Computed values

Bi5SbTe9 (space group Cm), sheet, 1 layer by PBE0@PBE => theoretical Eg^dir 2.130 eV
SiO2 (silicon dioxide) (space group C2), neutral oxygen vacancy (site 3 of 5), 24-atom cell, O-rich by PBE (remark: doubtful) => E_f 5.51 eV
fcc elemental silver, substitutional magnesium dopant, 1 in 27 by LDA (remark: doubtful) => D(E) averaged from about 0.4 eV below to about 0.4 eV above EF 0.295 states/eV per atom
Zr2S2TeSe, sheet by HSE03 => electron affinity χ 5.00 eV
ZnTiMoO6 (space group Cm) by CHGNet 0.3.0 (machine-learned potential) => mean atomic volume 12.2 Å³ per atom
Ge2SiC (space group Pmn2_1) by r2SCAN+SOC => D(E) averaged from about 0.2 eV below to about 0.2 eV above EF 0.215 states/eV per atom
(110) Co3Pd surface (space group Pmmm), 8.3 Å film by PBEsol => magnetic moment 1.42 Bohr magnetons per atom
(11-20) MnFePtNi surface (space group R3m), 4.0 Å film by MACE-MPA-0 (machine-learned potential) (remark: not the ground state) => surface energy per unit area 1.99 J/m2
AlAsO4 (space group I-4), neutral O vacancy, 30-atom cell by PBEsol => mean outward relaxation of the nearest neighbours around the defect -0.246 Å, largest displacement of a host atom 0.546 Å
GeC3 (space group Imm2), (100) surface, 5.7 Å film by PBEsol => work function Φ 5.12 eV
Si3C (space group Pmn21), (100) surface, 5.0 Å film by PW91 (remark: doubtful: it includes the strain energy of another functional's geometry) => surface energy per unit area 1.32 J/m2
(10-10) NaLi2H3 surface (space group P-3m1), 5.3 Å film by PBEsol => distance between the top and bottom atomic planes of the slab 4.649 Å, separation of the closest pair of atoms 1.730 Å